Computed values

At the HSE level, an unsaturated bond on a C atom bonded to three Si atoms, close to the interface of SiO2 on the polar faces of 4H-SiC, model 2 (0.8 Å into the 4H-SiC from interface 2, the C face, (000-1), of 4H-SiC against SiO2, total charge 0, reaction: C• + H2 → C-H + H) (remark: one path at one site in one model; the start is hardly a minimum; this method missed its lab check) shows a forward barrier of 0.03 eV and a reaction energy (final less initial state) of -0.25 eV. At the HSE level, Si_2O≡Si dangling bond near the Si(001)/Al2O3 interface (0.6 Å into the Si from interface 2, the lower (001) face of Si against Al2O3, total charge 0, reaction: Si-H → H in one of that atom's back bonds) (remark: one path at one site in one model; this method missed its lab check) shows a forward barrier of 2.09 eV, a reverse barrier of 0.06 eV and a reaction energy (final less initial state) of 2.03 eV. At the RPBE level, an O vacancy near the interface of amorphous SiO2 on monolayer MoS2 (8.0 Å into the amorphous SiO2 from interface 1, total charge 0, reaction: Si-Si + H2O → Si-OH + H-Si) (remark: one path at one site in one model; may include a change elsewhere in the stack; not checked against measurements) shows a forward barrier of 0.48 eV, a reverse barrier of 2.83 eV and a reaction energy (final less initial state) of -2.34 eV. At the RPBE level, a threefold As with two Ga and one As neighbour, carrying a dangling bond, near the interface of Al2O3 on As-terminated GaAs(001) (1.6 Å into the GaAs from interface 2, the lower As-terminated (001) face of GaAs against Al2O3, total charge 0, reaction: As-H → H in one of that atom's back bonds) (remark: one path at one site in one model; the bonds that change differ from those named; the reactants have a lower arrangement; not checked against measurements) shows a forward barrier of 0.36 eV and a reaction energy (final less initial state) of -0.62 eV. According to HSE, an O vacancy near the interface of SiO2 on Si0.25Ge0.75(001) at its own lattice constant (0.1 Å into the Si0.25Ge0.75 from interface 1, total charge 0, reaction: Si-Si + HF → Si-F + H-Si) (remark: one path at one site in one model; an end point may not be fully relaxed; not checked against measurements) has a forward barrier of 1.92 eV, a reverse barrier of 1.81 eV and a reaction energy (final less initial state) of 0.10 eV. According to HISS, a Ge dangling bond (backed by three O) near the interface of GeO2 on Ge(001) (3.7 Å into the amorphous GeO2 from interface 2, total charge 0, reaction: Ge-H + HCl → Ge-Cl + H2) (remark: one path at one site in one model; the reactants have a lower arrangement; not checked against measurements) has a forward barrier of 2.69 eV and a reaction energy (final less initial state) of 0.38 eV. At the HISS level, a near-interface oxygen vacancy in the a-Al2O3/SnO(001) stack (6.0 Å into the amorphous Al2O3 from interface 1, total charge 0, reaction: the O vacancy + H2 → 2 H on its cations) (remark: one path at one site in one model; not checked against measurements) shows a forward barrier of 0.47 eV, a reverse barrier of 2.19 eV and a reaction energy (final less initial state) of -1.72 eV. At the RPBE level, an O-vacancy defect near the La-doped HfO2/SiO2/Si(001) interfaces (1.0 Å into the amorphous HfO2 from interface 2, the first interface of SiO2 with HfO2, total charge 0, reaction: the O vacancy + H2 → 2 H on its cations) (remark: one path at one site in one model; not checked against measurements) shows a forward barrier of 0.48 eV, a reverse barrier of 1.00 eV and a reaction energy (final less initial state) of -0.52 eV. According to RPBE, a Si dangling bond (backed by three Si, a centre of the Pb family) near the interface of SiO2/Si(001) (model 3) (0.9 Å into the Si from interface 1, total charge 0, reaction: Si-H + H2O → Si-OH + H2) (remark: one path at one site in one model; the reactants have a lower arrangement; not checked against measurements) has a forward barrier of 1.11 eV and a reaction energy (final less initial state) of -0.58 eV. According to RPBE, a normal Si-O bond in the near-interface region of the Si4O5N2/Si(001) stack (1.4 Å into the amorphous Si4O5N2 from interface 1, total charge 0, reaction: among the atoms of Si-O + HF, a step that breaks F-H and forms Si-F and O-H) (remark: one path at one site in one model; a more direct path may be much lower; not checked against measurements) has a forward barrier of 2.00 eV and a reverse barrier of 0.97 eV. At the RPBE level, an O vacancy near the interface of SiO2 on the polar faces of GaN (3.0 Å into the amorphous SiO2 from interface 1, the Ga face, (0001), of GaN against SiO2, total charge 0, reaction: Si-Si + H2O → Si-OH + H-Si) (remark: one path at one site in one model; may include a change elsewhere in the stack; not checked against measurements) shows a forward barrier of 0.98 eV, a reverse barrier of 1.84 eV and a reaction energy (final less initial state) of -0.86 eV. According to LC-ωPBE, a threefold-coordinated Si atom with one dangling bond and three O neighbours, near the interface between SiO2 and Si0.75Ge0.25(110) strained to the Si lattice (4.3 Å into the amorphous SiO2 from interface 2, total charge 0, reaction: Si• + HCl → Si-Cl + H) (remark: one path at one site in one model; an end point may not be fully relaxed; a higher saddle may be missing; not checked against measurements) has a forward barrier of 1.19 eV and a reverse barrier of 2.10 eV.